Calculated properties

r²SCAN run on PbAl2ZrO6 (I-42m), under 15 GPa pressure finished: cell volume per atom = 9.7 Å³/atom
r²SCAN run on GaBP2 (R3m), -1% equibiaxial strain in (0001) finished: calculated minimum direct energy gap = 1.527 eV
PBE+D3(BJ) run on γ-GaSe finished: lattice constant a = 3.773 Å, lattice parameter c = 23.76 Å, mass per unit volume = 5.057 g/cc, mean nearest-neighbour (NN) spacing = 2.460 Å [lab value: a = 3.747, c = 23.91 Å (γ); GaSe (hexagonal (lamellar)): density = 5.01 g/cm³]
GGA-PBEsol run on In2ScLaO6 (P-6m2) finished: average electron effective mass = 0.26 m₀
GGA-PBE run on MgFeF4 (Cmmm), uniaxially strained by -2.25% along [001] finished: largest single-site spin moment (m_max) = 3.699 Bohr magnetons
PET-OMat-S (machine-learned potential) run on Na3Fe3PdO8 (R-3m) (remark: not the ground state) finished: bulk modulus B = 93 GPa
PBEsol+D3 run on CdSnO2 (P4mm) finished: cell volume per atom = 16.1 Å³/atom
PET-OMat-S (machine-learned potential) run on InPt (Pm-3m) finished: polycrystalline shear modulus in the Voigt-Reuss-Hill approximation = 26.46 GPa, VRH-averaged elastic modulus E = 74.41 GPa, elastic modulus C11 = 151.2 GPa, elastic modulus C12 = 122.2 GPa, elastic modulus C44 = 39.48 GPa, VRH Poisson's ratio = 0.406
PBE+D3(BJ) run on ordered Ge1.5Si1.5N4 (Pm), -3% equibiaxial strain in (001) finished: average electron effective mass = 0.39 m₀
GGA-PBE run on Fe2PtPdNi4 (Pmmm) (remark: doubtful: it includes the strain energy of another functional's geometry) finished: formation enthalpy = -0.09 eV/atom
r2SCAN+rVV10 run on GeZnO2 (R-3m) finished: average electron effective mass = 0.39 m₀
GGA-PBE run on ordered In0.5Ga0.25Al0.25As (Pmm2) finished: longest Ga–X distance (X = first-shell neighbor) = 2.523 Å
GGA-PBEsol run on ordered CuIn0.5Ga0.5O2 (P-3m1), under 9 GPa pressure finished: cell volume per atom = 11.6 Å³/atom
GGA-PBE run on Ga3AlN3P (P3m1), [0001], [1-100] shear strain component = +4.5% finished: density of states N(E) averaged over approximately E_F ± 0.2 eV = 0.058 states/eV per atom
LAK run on TaSiC2 (P3m1) finished: density of states N(E) averaged over approximately E_F ± 0.4 eV = 0.258 states/eV per atom
GGA-PBE run on ZrTiN2 (R-3m), -1.2% uniaxial strain along [11-20] finished: cell volume per atom = 10.8 Å³/atom